DFT results

Compound; Symmetry; Case; Method; Remark; Result
NiIrPt4Al8; P2/m, monoclinic; -; rev-vdW-DF2; -; volume 15.1 Å³/atom
NiAl2; C2/m, monoclinic; biaxially strained by -0.75% in the (100) plane; DFT (PBEsol); -; "DOS near EF (about ±0.2 eV) 0.432 states/eV per atom; strain energy per atom 1.196 meV/atom; average in-plane normal stress (+ tensile, − compressive) -1.713 GPa"
MgAu2SiS2TeSe; Cc, monoclinic; -; WC; doubtful: it includes the strain energy of another functional's geometry; E_f -0.21 eV/atom
LiHfIrSi; F-43m, cubic; -; DFT (PBEsol); -; CBM effective mass 0.48 mₑ
KNa2Ag3O6; C2/m, monoclinic; -; DFT (r2SCAN); -; E_f -0.77 eV/atom
RhAgF6; R-3, rhombohedral; -; SevenNet-0 (machine-learned potential); doubtful: it relaxed to a cell whose proportions differ from the given one's by over 8%; bulk modulus B 14 GPa
Mn2Hf2CSi2; I4/mmm; -; PBEsol+DMFT; -; theoretical energy gap 0.00 eV
Ag2ScAlO4; R-3m, rhombohedral; -; hybrid DFT (HSE06); -; theoretical lowest direct band-gap energy E_dir 3.800 eV